Computed values

## bare Cu(100), band of the C-H stretch of CH3 bonded to N (2 modes per cell) at the reacting site after the step SiMe3(NMe2) → SiMe3* + NMe2*, 1.0 nm² cell
DFT (PBEsol) results
remark: the product may have lower forms
average interatomic distance in the bonds that stretch: 1.112 Å

## monoclinic HfO2 (P21/c), Lu on Hf's site next to Sc on Hf's site, charge -1, spin 1/2, about C1 symmetry, nucleus: Sc with 7 O at 2.06 to 2.25 Å, part of the defect, 2.1 Å from the atom with the most spin
PBEsol on HSE06 geometries results
remark: not checked against measurements; this charge is never the stable one; the sign means little, as η is near 1
⁴⁵Sc quadrupolar coupling constant C_Q: -6.82 MHz

## hydroxyl-terminated α-Al2O3(0001) (15.3 μ-OH/nm²), band of the antisymmetric Ru-C stretch of CH bonded to two C and Ru (2 modes per cell) at the reacting site after the step O-H* + RuCp2 → O-Ru(C5H5)* + CpH, 1.4 nm² cell
r2SCAN+rVV10 results
remark: such values missed their lab check in r2SCAN+rVV10; the product may have lower forms; less sure, as it couples to atoms that were held
min. harmonic freq. in the band: 448 cm⁻¹
ω_harm (highest mode of the band): 467 cm⁻¹

## polar o-phase (Pca21) Hf0.5Zr0.5O2 (001) layer between two grounded Si-terminated CoSi2 (001) contacts, 8 cation planes thick, ordered alloy, fluorite-type CoSi2 strained to fit the film, abrupt single-domain model, polarization counted from cubic fluorite, with 1/2 O added for each outermost cation at its top interface, polarized away from the top interface
RPBE on r2SCAN+rVV10 geometries results
remark: not checked against measurements; the electrode is strained by up to 5.1%
top-interface n-type SBH change from its stoichiometric value: 0.92 eV

## interstitial H in amorphous In-Ga-Sn-Zn oxide (In:Ga:Sn:Zn = 2:1:1:2), mean over sites
HISS + transition-state theory with r2SCAN prefactors results
remark: a learned potential made the glass; not checked against measurements; in r2SCAN it would probably ionise first at some sites
log10 k_hop(100 °C) in s⁻¹, minimum-E_a H migration between metal cations, defect charge -1: -1.0
log10 k_hop(250 °C) in s⁻¹, minimum-E_a H migration between metal cations, defect charge -1: 3.1
log10 k_hop(400 °C) in s⁻¹, minimum-E_a H migration between metal cations, defect charge -1: 5.4

## cubic TaN(100), initially unterminated, after 5.2 N/nm² were exchanged for 2 O each, 0.77 nm² cell
RPBE//r2SCAN+rVV10 results
remark: a rebuilt layer, which a real surface needn't reach; the slab may be too thin; the starting surface has a lower form
Φ: 4.77 eV
Φ(modified) − Φ(unmodified): 1.83 eV

## hexagonal molybdenum phosphide (P-6m2, #187), free-standing (11-20) slab, 0.65 nm thick,, 4 atomic layers, with 5.6 Cl atoms/nm² adsorbed in an ordered layer on the top face
r2SCAN meta-GGA results
remark: this method missed its lab check on elements' work functions; magnetic here, unlike the bulk, perhaps spuriously
(Φ_top + Φ_bottom)/2: 4.78 eV

## gaseous Ga(NEt2)3, name: tris(diethylamido)gallium
G0W0@ωB97X-D3(BJ)//ωB97X-D3(BJ) results
remark: not checked against measurements
IE of occupied level 20, numbered from the top with degenerate levels merged: 20.3 eV
IE of occupied level 21, numbered from the top with degenerate levels merged: 22.5 eV
IE of occupied level 22, numbered from the top with degenerate levels merged: 24.1 eV
IE of occupied level 23, numbered from the top with degenerate levels merged: 25.1 eV
IE of occupied level 24, numbered from the top with degenerate levels merged: 25.2 eV
IE of occupied level 25, numbered from the top with degenerate levels merged: 27.2 eV